DFT results

| Compound | Symmetry | Case | Method | Remark | Substitutional energy [eV] |
|---|---|---|---|---|---|
| TaCoTe2 | P2_1/c, No. 14 | Se-for-Te substitution (5-fold site), substitution level 1/16 | vdW-DF3-opt1 | doubtful: it includes the strain energy of another functional's geometry | -0.5 |
| HfSn4SSe9 | - | P-for-Se substitution (site 2 of 9) in a sheet, substitution level 1/18 | AM05 | doubtful: it includes the strain energy of another functional's geometry | 2.2 |
| ordered AlP0.25As0.25Sb0.5 | Amm2, No. 38 | Se-for-P substitution, substitution level 1/4 | AM05 | doubtful: it includes the strain energy of another functional's geometry | 0.3 |
| La8As3Se5 | R-3m, No. 166 | Te-for-Se substitution (site 1 of 3), substitution level 1/10 | GGA-PBEsol | - | 1.0 |
| Y6Zn5Sn | C2/m, No. 12 | Ni-for-Zn substitution (site 2 of 3), substitution level 1/10 | r²SCAN | - | 0.2 |
| Mn3FeB4 | Pm, No. 6 | Pt-for-Fe substitution, substitution level 1/4 | r²SCAN | doubtful | 1.4 |
| Sc4GeTe4 | C2/m, No. 12 | I-for-Te substitution (4-fold site), substitution level 1/24 | HSE | - | 0.0 |
| hcp Fe | P6_3/mmc, No. 194 | Sc at a substitutional site, substitution level 1/36 | GGA-PBEsol | doubtful: it relaxed to a cell whose proportions differ from the given one's by over 8% | 1.4 |
| CaWO4 | I4_1/a, No. 88 | Au-for-W substitution, substitution level 1/8 | DFT-LDA | doubtful: it includes the strain energy of another functional's geometry | 13.5 |
| In5Ga2P7 | P1, No. 1 | Pb-for-In substitution (site 3 of 5), substitution level 1/10 | PBEsol+D3(BJ) | doubtful: it includes the strain energy of another functional's geometry | 1.6 |
| Ag2Cr2SiS6 | C2/m, No. 12 | I-for-S substitution (3-fold site), substitution level 1/18 | r²SCAN | not the ground state | 1.0 |
| ordered Hf0.5Zr0.5NbN2 | P3m1, No. 156 | W-for-Nb substitution (site 1 of 2), substitution level 1/8 | r²SCAN | - | 2.3 |
| CaC2-III | C2/m | N substituting for C (5-fold site), 1 in 16 | r²SCAN+D4 | - | -1.3 |
| Cu11Ga3 | Pm | In substituting for Ga (site 1 of 2), 1 in 6 | r²SCAN | - | 0.6 |
| Ag2SnTe3 | Cc, No. 9 | As-for-Te substitution (site 3 of 3), substitution level 1/18 | DFT-LDA | - | 0.6 |
| rock-salt GaTe | - | Pt-for-Ga substitution, substitution level 1/27 | GGA-PBEsol | doubtful | -0.8 |